Simulation summary

formula, symmetry, system, functional, remark, result
NiCl on the Al/Ni-terminated (110) surface of NiAl at an initial CH3 coverage of 7.5 nm⁻², -, 0.94 nm² cell, optB88-vdW//rev-vdW-DF2, the same calculation in rev-vdW-DF2 missed its lab check on clean surfaces; the layer rearranges into a lower form than its reference; an adsorbed state may be short-lived, "formation energy (against Ni(s), HCl(g) and H2(g)) -0.57 eV; change in adsorption energy from the clean surface (positive if weaker) 0.02 eV"
"aqueous conversion of [WCl(OH)5]²⁻ (octahedral, triplet) to [WOCl(OH)3]²⁻ (trigonal bipyramidal, singlet)", -, balanced by liquid water, PBE0-D3(BJ)/SMD//B3LYP-D4 with no outer waters, not checked against measurements, standard Gibbs energy change at 25 °C 43.7 kJ/mol
the reaction Ni(cyclo[CCHCHCHCH])(NO)* → Ni(NO)* + cyclo[CCHCHCHCH]* on Al-terminated Ni2Al3(10-11), -, -, harmonic transition-state theory on optB88-vdW//rev-vdW-DF2, "the same calculation in rev-vdW-DF2 missed its lab check on barriers; the surface itself rearranges; a lower path, on which other bonds change too, may exist; DFT didn't follow the whole path", log10 of the forward rate constant in s⁻¹ (200 °C) -1.6; log10 of the forward rate constant in s⁻¹ (300 °C) 1.0; log10 of the forward rate constant in s⁻¹ (400 °C) 2.8
rutile TiO2, "P4_2/mnm, tetragonal", "Fe-for-Ti substitution, net spin 3 μB at charge +1 and 4 μB at charge 0", HISS, "one charge is never the lowest (negative U); the spin is unsure; depends on the cell's size; from an extrapolated curve; such barriers missed their lab check, and real ones can be far lower", classical capture barrier from the configuration-coordinate curves (electron capture at charge +1) 1.18 eV; Marcus capture barrier (electron capture at charge +1) 1.24 eV
AlAs, -, "Si interstitial, charge +2", HSE06 (partly with r²SCAN force constants) + T-matrix, not checked against measurements; the defect's scattering is probably a little low; a charged defect's resonance can depend on the cell's size, "lowest resonant phonon-scattering frequency (sharp or broad, from the scattering phase shifts) 1.6 THz"
α-quartz SiO2, P3221, "Ge on Si's site next to S on O's site, charge +1, spin 1/2, about C1 symmetry, nucleus: Si with 3 O at 1.58 to 1.59 Å and 1 S at 2.18 Å, 2.18 Å from the atom with the most spin", PBEsol on HSE06 geometries, the isotropic part lacks core polarization, isotropic ²⁹Si hyperfine coupling a 17.9 MHz; axial ²⁹Si hyperfine coupling b (A∥ = a + 2b) 0.38 MHz
the reaction H2O2* → 2 OH* on W(110), -, -, harmonic transition-state theory on r²SCAN+rVV10//rev-vdW-DF2, "the same calculation in rev-vdW-DF2 missed its lab check on barriers; no saddle, as the path falls straight to the products; a reactant or product has no intact minimum", "log10 of the backward rate constant in s⁻¹ (300 °C, per site at unit coverages) -34.5"
amorphous In-Zn oxide (In:Zn = 2:1), -, "O atom (bonded to 3 In and 1 Zn; 3.97 Å from the defect) at interstitial H (charge -1; as H on metal; nearest metals In at 1.9 Å, In at 1.9 Å, In at 2.5 Å, In at 3.1 Å and In at 3.4 Å)", HSE06 on r²SCAN geometries, such values missed their lab check; a learned potential made the glass; the structure isn't a minimum in HSE06; usually not the lowest form at this charge; includes a lasting rearrangement of the glass, quadrupole coupling C_Q of ¹⁷O -2.64 MHz
4H-SiC, -, "Pt-for-Si substitution, 4H polytype, charge +1, spin 1/2, on the hexagonal site of Si, about Cs symmetry, nucleus: C with 3 Si at 1.88 to 1.91 Å and 1 Pt at 2.01 Å, 2.01 Å from the atom with the most spin, mean of 2 alike", r²SCAN on HSE06 geometries, -, net spin on the atom (in its Voronoi cell) 0.073 electrons
polar o-Hf0.5Zr0.5O2 co-doped on the cation sublattice with Al (6.25%) and Ta (6.25%), -, "(001) film at -2% biaxial strain, one quasi-random Hf14Zr14Al2Ta2O64 cell, uniform polarization reversal with oxygen crossing the cation planes, through Pbcm", r²SCAN+rVV10, not checked against measurements, "switching barrier 126.7 meV per formula unit; energy of the reversed state relative to the start, with the dopants left in place 2.4 meV per formula unit; spontaneous polarization (half the charge switched along c) 70.5 μC/cm²"
interstitial O near the interface of amorphous ZrO2 on amorphous Al2O3, -, "5.3 Å into the amorphous ZrO2 from interface 1, bonded to 1 O + 2 Zr at charge +2, bonded to 3 Zr at charge -2", DFT-r2SCAN, one site in one model; the glass itself may hold the carrier; not converged with the cell's size; its depth differs with its charge; the same calculation in HSE06 missed its lab check, transition level above valence band of amorphous ZrO2 (0/-2) 0.94 eV
"one Zn adatom at the A step of Cu(111), the step with a square microfacet", -, -, RPBE, the same calculation in r2SCAN+rVV10 missed its lab check on metal adatoms, "adsorption energy at the step's foot, from the free atom (negative if bound) -1.086 eV"
Hf(CH3O)(MeCp)2(CH3)(NH3) adsorbed on Hf/N-terminated HfN(100), -, -, RPBE//rev-vdW-DF2, the same calculation in rev-vdW-DF2 missed its lab check, "formation energy (against Hf(s), CH4(g), H2O(g), NH3(g) and H2(g)) 14.28 eV"
"perovskite SrTiO3:Ba,Hf (2 Ba_Sr + 2 Hf_Ti per 8 f.u.)", -, "one quasi-random cell, stress-free, space group Cc, pseudocubic axes a ≤ b ≤ c, single domain at 0 K and fixed strain", r²SCAN+rVV10 with PBEsol's Born charges and ε∞, "this method missed its lab check; the cell is polar, so this may be a frozen ferroelectric's response; omits the quantum motion that keeps real SrTiO3 non-polar", lowest principal static permittivity 40.7; middle principal static permittivity 85.0; highest principal static permittivity 90.9
non-crystalline Al2O3 on top of a single MoS2 monolayer, -, Al atom (bonded to 3 O at 1.68 to 1.81 Å and 1 S at 2.41 Å; bonded to the added S; 2.0 Å into the amorphous Al2O3 from the interface) at S on O's site (charge +2; 0.6 Å into the amorphous Al2O3 from the interface) in a stack, r²SCAN ΔSCF on HSE06+D3(BJ) geometries, atoms' shifts narrowly missed their lab check; one small model of the interface; includes a wider rearrangement of the stack; atoms move off their sites; the frozen core made Al's shifts 12% off in test molecules, core-level Al 2p binding-energy shift (relative to the mean line inside the amorphous Al2O3 without the defect) 0.29 eV
GaAl3P4, P-43m, "Cu on Al's site, an ordered alloy", DFT-HSE06, a charge may not be stable; this method missed its lab check, highest stable charge 1 e
"hydroxylated (-111) surface of monoclinic HfO2, bearing 2.3 terminal and 2.3 bridging OH groups per square nanometre", -, "reaction O-H* + VO(OiPr)3 → O-VO(OiPr)2* + iPrOH (first ligand exchange), 1.31 nm² cell", r²SCAN+rVV10, not checked against measurements; includes a rearrangement after desorption, desorption energy of the gaseous product -0.20 eV
regular aluminum–oxygen bond near the interface of Al2O3 on As-terminated In0.5Ga0.5As(001), -, "1.0 Å into the amorphous Al2O3 from interface 1, the upper As-terminated (001) face of In0.5Ga0.5As against Al2O3, total charge 0, reaction: Al-O + NH3 → Al-NH2 + H-O", r²SCAN+rVV10, one path at one site in one model; the bonds that change differ from those named; an end point may not be fully relaxed; not checked against measurements, forward barrier 2.82 eV
AlN, -, "defect pair of a Zr-for-Al substitution and a Zr-for-Al substitution, charge -1, spin 1/2, about Cs symmetry, nucleus: N with 3 Al at 1.83 to 1.87 Å and 1 Zr at 2.12 Å, 2.12 Å from the atom with the most spin, mean of 2 alike", r²SCAN on HSE06 geometries, -, quadrupole coupling eQVzz/h of ¹⁴N -0.88 MHz; net spin on the atom (in its Voronoi cell) 0.038 electrons
Si–Ge bond cleavage in SiH2(OH)-GeH3 (SiGe cluster model) by OH⁻ and N(CH3)4⁺ in aqueous solution, -, "3 further explicit waters, etchant at 1 mol/L, its parts already together, associative path", B3LYP-D4/C-PCM, this method missed its lab check; ωB97M-V's barriers for Ge and SiGe are far above those from measured etch rates, Gibbs energy rise at 25 °C (between the two points that set ωB97M-V's barrier) 63.2 kJ/mol
"amorphous mixed oxide of indium, gallium and zinc in the atomic proportions 3:1:1", -, "In atom (bonded to 6 O; 3.97 Å from the defect) at interstitial H (charge -1; as H on metal; nearest metals Ga at 1.8 Å, In at 1.9 Å, Zn at 3.0 Å, In at 3.4 Å and In at 3.4 Å)", LAK on r²SCAN geometries, "such values missed their lab check, which had only other elements; a learned potential made the glass; usually not the lowest form at this charge", quadrupole coupling C_Q of ¹¹⁵In 116 MHz
reaction Ni(iPr-dad)2* → Ni(CH3CH(CH3)NCHCHNC(CH3)CH3)(iPr-dad)* + H* on Ni/Si-terminated NiSi(111) precovered with 2.6 Si per nm², -, "1.54 nm² cell, iPr-dad: 1,4-diisopropyl-1,4-diazabutadiene", harmonic transition-state theory on RPBE//rev-vdW-DF2, "DFT didn't follow the whole path; may be too fast, as any rise to the separated fragments isn't counted", log10 of the reaction probability per collision from the gas (300 °C) -16.9
CH3NH2 adsorbed on Pt(111), -, -, detailed balance with unit sticking on rev-vdW-DF2, this method missed its lab check on binding energies, log10 of the desorption rate constant in s⁻¹ (200 °C) 2.5; log10 of the desorption rate constant in s⁻¹ (300 °C) 4.9; log10 of the desorption rate constant in s⁻¹ (400 °C) 6.6
pristine monoclinic ZrO2(-111), -, "Cl atom (bonded to Si, and to Zr of the surface; Cl-Si 2.20 Å, Cl-surface Zr 2.71 Å) of intact adsorbed SiHCl3, coverage 0.75 per nm²", PBEsol ΔSCF on r²SCAN+rVV10 geometries, "its lab check passed, but had no case like this; at best metastable, as a reacted form is lower", "core-level Cl 2p3/2 binding energy (from the vacuum level of the adsorbate-free surface, calibrated to one measured line) 204.52 eV"